DFT results

Task: estimate the r2SCAN result for a (0 1 0) slab of monoclinic NiPS (#14) (t_film = 10.9 Å).
Answer: mean distance to the nearest neighbour 2.181 Å, distance between the film's outermost nuclei 9.676 Å and shortest distance between two atoms 2.125 Å

Q: What does N12-SX give for the (110) surface of NaO (Cmce) (10.7 Å film) (remark: doubtful: it includes the strain energy of another functional's geometry)?
A: The surface energy is 0.59 J/m².